With r²SCAN+rVV10, we obtain for the reaction Si-Si + NH3 → Si-NH2 + H-Si of one molecule with one Si-Si bond in hydrogenated amorphous silicon, with 10% H (modelled as H12Si108) (at one 2.37 Å bond picked as typical, with the attacked Si bonded to 4 Si, and the leaving Si to 4 Si at angles of 90°, 96° and 116° to the bond) (remark: this method missed its lab check on reaction energies; a learned potential made the glass; other bonds change too; some cells of the glass have a lower form) an energy of reaction from the separated gas molecule and glass, negative when energetically favored of 0.77 eV.

Calculations on o-HfO2 (Pca2₁, polar) (biaxial strain -3% in the (001) film plane, domain-wall-free switching along the path that swaps polar and spacer layers) with r2SCAN (remark: the same calculation in r2SCAN+rVV10 missed its lab check; real films switch at far lower fields) yield an ideal coercive field from the steepest point of the switching energy profile, forward of 21.8 MV/cm and a backward-switching intrinsic E_c, from the steepest gradient of the energy–polarization path of 22.1 MV/cm.

Calculations on the reaction Si-CH3 + H2O → Si-OH + CH4 of one molecule with one Si-CH3 bond in hydrogenated amorphous silicon carbonitride (SiCN:H) with 39% H (modelled as Si36N22C28H54) (at one 1.86 Å bond picked as typical, with the attacked Si bonded to 2 N and 2 C, and the leaving C to 3 H and 1 Si at angles of 110°, 110° and 113° to the bond) with rev-vdW-DF2 on r²SCAN+rVV10 geometries (remark: the same calculation in r2SCAN+rVV10 missed its lab check on reaction energies; the glass is a bond-switching model) yield a reaction energy ΔE (from the isolated molecule and bare glass, byproduct released as gas, negative if favorable) of -1.11 eV.

With LDA, we obtain for wurtzite Al0.67Sc0.33N with carbon and oxygen impurities occupying 2.08% and 2.08% of the anion sublattice, respectively (cell and ions relaxed to zero stress, one Al32Sc16CN46O SQS cell, single ferroelectric domain) (remark: the same calculation in r2SCAN+rVV10 missed its lab check) a piezoelectric charge constant d33 of 31.8 pm/V, a piezoelectric charge constant d31 of -11.2 pm/V, a piezoelectric charge constant d15 of -2.5 pm/V and a d33,f of a substrate-clamped film along the c axis of 15.27 pm/V.